Computed values

* In3MgBa4 in R-3m: HSE06 formation energy per atom -0.36 eV/atom
* Mg2AgBr5 in Cmcm: PBE0-1/3 (remark: without LO-TO splitting) highest phonon wavenumber at q = 0 (without LO–TO splitting) 272 cm^-1
* Rh7V in P-6m2: r2SCAN V/N 13.6 Å3/atom
* Cu2GeS2Te in Imm2: WC (remark: without LO-TO splitting) highest phonon wavenumber at q = 0 (without LO–TO splitting) 363 cm^-1
* Y5PAs4 in Immm, +2.4% biaxial strain in the (001) plane, other dimensions held: r2SCAN average nearest-neighbor distance 2.924 Å, shortest P–X distance (X in the first shell) 2.896 Å, distance from phosphorus to the furthest atom in its first coordination sphere 2.968 Å
* CdIn2CaCl6 in R3: MS2 (remark: doubtful: it includes the strain energy of another functional's geometry) formation energy per atom -1.40 eV/atom
* SbP3Se6 in P21/m: r2SCAN+D3(BJ) formation energy per atom -0.02 eV/atom
* Ir2ZrSiGe in I4mm, -1.5% uniaxial strain along [001]: r2SCAN electronic density of states near the Fermi level (within about 0.4 eV) 0.340 states/eV per atom, total energy per atom referenced to zero strain 3.336 meV atom⁻¹, uniaxial stress (+ tensile, − compressive) -4.411 GPa